Compound	Symmetry	Functional	Result
KNi(CO3)2	R-3	r²SCAN+U	mean Bader effective charge QB of K 0.89 e; mean Bader effective charge QB of Ni 1.49 e; mean Bader effective charge QB of C 2.40 e; mean Bader effective charge QB of O -1.20 e
Ag₃Pd₇	C2/m, No. 12	DFT-r2SCAN	mean Bader effective charge QB of Pd -0.06 e; mean Bader effective charge QB of Ag 0.15 e